First-principles data

formula; symmetry; system; theory; remark; result; observed
platinum; I4/mmm, no. 139; Be on a lattice site (Be_Pt), site fraction 1/36; MS-PBEl; doubtful: it includes the strain energy of another functional's geometry; substitution energy E_sub -1.49 eV; -
Na₄MgZnCl₄Br₄; Immm, no. 71; -; DFT-PBEsol; -; volume per atom 25.3 Å3/atom; -
MAX-phase Ti₂GaC (112̄0) surface; -; 6.1 Å thick; AM05; -; D(E) averaged from about 0.2 eV below to about 0.2 eV above EF 0.726 states/eV per atom; -
rock-salt tin monoarsenide; Fm3̄m, no. 225; -; DFT-r2SCAN; -; lattice parameter a 5.750 Å; a = 5.68 Å (rock-salt)
MgCdZn₂Te₄; R3m, no. 160; neutral Te vacancy defect (Vac_Te) (next to 3 Mg and 1 Zn), cell size N_atoms = 32; HISS; -; "calculated largest energy gap near the Fermi level 1.721 eV; calculated gap between the highest occupied and lowest unoccupied levels 1.721 eV"; -
Fe7Ir; I4/mmm; -; vdW-DF-cx; -; "D(E) averaged from about 0.4 eV below to about 0.4 eV above EF 0.878 states/eV per atom; spin polarization near the Fermi level 17.12 %; maximum site-projected spin moment 2.542 Bohr magnetons"; -
TaNb₃Se₃S₃; Pm, no. 6; -; DFT-r2SCAN; -; "aggregate shear-wave velocity VS 2.645 km/s; Debye temperature ΘD from the average sound velocity 325.2 K"; -
Ca₃Mg₂NbO₆; C2, no. 5; -; WC; -; D(E) averaged from about 0.4 eV below to about 0.4 eV above EF 0.448 states/eV per atom; -
LaTi2Ga4; I4/mmm; (100) surface, 13.7 Å film; DFT-r2SCAN; -; "average nearest-neighbour interatomic distance 2.722 Å; vertical distance between the film's topmost and bottommost nuclei 12.77 Å; minimum nearest-neighbour distance 2.610 Å"; -
CoPt5; Cmmm; (010) surface, 5.8 Å film; r2SCAN+rVV10; doubtful; spin polarization near the Fermi level -8.33 %; -
CoPd; P-6m2; (11-20) surface, 5.3 Å film; HSE12s; -; calculated bandgap 0.00 eV; bulk Pd0.5Co0.5 (alloy): band gap = 0 eV (metallic, no gap)
Ba₂BO₃Br; P3̄m1, no. 164; Ga replacing B (Ga_B), site fraction 1/6; GW (G0W0@r2SCAN); -; "calculated largest energy gap near the Fermi level 4.867 eV; calculated gap between the highest occupied and lowest unoccupied levels 4.867 eV"; -
In₄P₂AsSb; Cm, no. 8; S replacing As (S_As) (site 2 of 2), site fraction 1/4; DFT-HSE06; -; substitution energy E_sub 0.23 eV; -
ScNi2Ga; Fm-3m; neutral Sc vacancy, 32-atom cell, from the pure elements; DFT-r2SCAN; -; energy of formation 3.11 eV; -
PdAu₁₄In; Amm2, no. 38; neutral Au vacancy defect (Vac_Au) (site 2 of 7), 32-atom host supercell, chemical potentials taken from the elemental phases; DFT-PBEsol; -; energy of formation 0.71 eV; -
Tl₃InSc₄O₈; Pm, no. 6; -; SevenNet-l3i5+D3(BJ) (machine-learned potential); -; volume per atom 17.9 Å3/atom; -